Calculated properties

Formula & Space group & System & Theory & Remark & Result \\
\hline
Ti6IrPd & I4/mmm & - & MS-B86bl & - & average volume per atom 16.1 Å³ per atom \\
silver aluminum sulfide & R-3m & under uniaxial strain of -3.6% in the [1-100] direction & DFT (PBEsol) & without LO-TO splitting & ω_max(Γ) 473 1/cm \\
Nb5Zn & Cmmm & - & DFT (PBEsol) & - & electronic density of states near the Fermi level (within about 0.2 eV) 0.988 states/eV per atom; G_VRH 54.21 GPa; Young's modulus (Voigt–Reuss–Hill average) 147.3 GPa; Poisson's ratio (Hill) 0.359; polycrystalline P-wave velocity 5.330 km s⁻¹; polycrystalline transverse sound velocity 2.500 km s⁻¹ \\
NaYSSe & R3m & - & DFT (PBEsol) & - & lowest ω_opt(Γ) (< 0 if imaginary) 123.7 1/cm; ε_∞ (isotropic average) 5.834; orientationally averaged refractive index in the long-wavelength limit 2.416; Δn (n_e − n_o) -0.343 \\
InSnO3 & P-31m & - & HSE06+D3(BJ) & - & elastic-constant Debye temperature T_D 311.2 K \\
Nb11Os & Immm & at p = 12 GPa & WC & - & electronic density of states near the Fermi level (within about 0.4 eV) 1.034 states/eV per atom \\
cadmium selenide & P42/mnm & +3.6% shear deformation between [110] and [001] & HSE06 hybrid DFT & - & mean nearest-neighbour (NN) spacing 2.632 Å; shortest Se–neighbor distance in the first coordination shell 2.629 Å; maximum first-shell bond length around selenium 2.696 Å \\
Rb2AgInF6 & Fm-3m & - & DFT (PBEsol) & - & lowest ω_opt(Γ) (< 0 if imaginary) -67.87 1/cm \\
MgZn4Se5 & R-3m & - & r2SCAN meta-GGA & - & E_form -0.70 eV per atom \\
magnesium boron nitride & P63/mmc & - & RS-DDH & - & theoretical smallest valence-to-conduction band gap at the same k-point 3.239 eV \\
B2AsP & Cm & - & r²SCAN+D3(BJ) & - & static dielectric constant ε_0 9.0 \\
Ca4SSe2Te & P-4m2 & - & PET-OMAD-S (machine-learned potential) & - & lowest ω_opt(Γ) (< 0 if imaginary) 39.30 1/cm \\
BaZnOSe & P3m1 & - & HISS+SOC & - & B_0 59 GPa \\
TiMoGe2Si2 & Amm2 & -2% uniaxial strain along [001] & r2SCAN meta-GGA & - & lowest ω_opt(Γ) (< 0 if imaginary) 137.0 1/cm \\
BeHg3Se2Te2 & Pmm2 & - & DFT (PBEsol) & - & average volume per atom 28.2 Å³ per atom \\
CrB-type scandium monosilicide & - & - & HISS & - & average volume per atom 17.8 Å³ per atom \\